Simulation summary

| compound | space group | case | method | remark | result |
|---|---|---|---|---|---|
| Ta₃Ni₂ | No. 139 | - | HSE06 hybrid DFT | - | mean density of states in a window of roughly ±0.2 eV centred on E_F 0.575 states/eV per atom |
| MgPtAs (110) | No. 216 | 6.4 Å thick film | r2SCAN meta-GGA | - | surface energy γ 1.00 J m⁻² |
| VCoPt₂ | No. 123 | Co-site Fe (Fe_{Co}), substitution level 1/8 | PBEsol+DMFT | - | long-time d-shell moment in the paramagnet (maximum over sites) 1.082 μB; maximum short-time (τ = 0) d-shell moment 2.095 μB |
| Ta8Ru | I4/mmm | (100) surface, 9.7 Å film | HSE06 hybrid DFT | doubtful: it includes the strain energy of another functional's geometry | surface energy γ 3.08 J m⁻² |
| YGaSe₂ | No. 166 | neutral Y vacancy defect (Vac_{Y}), 28-atom supercell | HSE06 hybrid DFT | - | calculated energy of the lowest unoccupied state relative to the highest occupied state 0.000 eV |
| Ti₄N₂PSb | No. 187 | neutral Sb vacancy defect (Vac_{Sb}), 32-atom simulation cell, with respect to the elemental phases | optB88-vdW | doubtful: it includes the strain energy of another functional's geometry | formation energy E_f 0.51 eV |
| Ti₄CSb₂ | - | (001) film, ~14 Å thick, indexed on the ordered crystal's axes, outermost Ti replaced by V | DFT (PBEsol) | - | mean nearest-neighbor separation 2.257 Å; distance between the outermost atomic planes 11.35 Å; nearest-neighbor distance between a substituted site and the rest of the film 1.948 Å |
| GeO2 | - | (001) film, about 10 Å thick, with S for the outermost O | r2SCAN meta-GGA | - | conduction band minimum below the vacuum level 4.93 eV |
| half-Heusler TiPtGe | F-43m | Ir substituting for Ti, 1 in 8 | DFT-LDA | doubtful: it includes the strain energy of another functional's geometry | energy of substitution 4.89 eV |
| KNa₂ScI₆ | No. 146 | neutral Na vacancy defect (Vac_{Na}) (site 1 of 2), 30-atom supercell | r2SCAN meta-GGA | - | average displacement of first-nearest-neighbor atoms away from the defect site 0.022 Å; largest displacement magnitude among host-lattice atoms 2.364 Å |
| Sr2ZnPBi | P21/m | - | SevenNet-0+D3(BJ) (machine-learned potential) | - | G_H 13.41 GPa; Hill Young's modulus E_H 35.25 GPa; polycrystalline Poisson's ratio ν (Hill average) 0.314; longitudinal sound speed in the polycrystalline material 3.063 km s⁻¹; polycrystalline transverse sound velocity 1.595 km s⁻¹; θ_D from the mean sound velocity 170.5 K |
| TaVMo | - | (100) film, ~8 Å thick, indexed on the ordered crystal's axes, outermost V replaced by Nb | rMS-RPBEl | - | calculated bandgap 0.00 eV |
| Y₈RuIrSe₆ | No. 71 | - | OFR2 | - | mean density of states in a window of roughly ±0.4 eV centred on E_F 0.591 states/eV per atom |
| In₄GaAlSb₆ | No. 5 | In-site Tl (Tl_{In}) (site 1 of 4), substitution level 1/12 | DFT-LDA | doubtful: the cells may differ in a second way, such as a distortion that only some of them made, so their differences needn't come from the stated change | mean density of states in a window of roughly ±0.4 eV centred on E_F 0.413 states/eV per atom |
| GdAl₂Si₂ (11-20) | No. 164 | 4.2 Å thick film | DFT (PBEsol) | - | mean nearest-neighbor separation 2.556 Å; slab thickness between the outermost nuclei 2.440 Å; shortest interatomic contact 2.476 Å |
| Cd3ZnS4 | Amm2 | neutral Zn-on-Cd antisite (site 1 of 2), 32-atom cell, from the pure elements | r2SCAN meta-GGA | - | formation energy E_f -0.24 eV |